Simulation summary

Calculations on Cd3SSeTe (Cc) with PBE yield an enthalpy of formation of -0.56 eV per atom.
With PBEsol, we obtain for Na6SiWO8 (P2) (-0.5% (100) biaxial strain) a volume per atom of 11.6 Å³ per atom.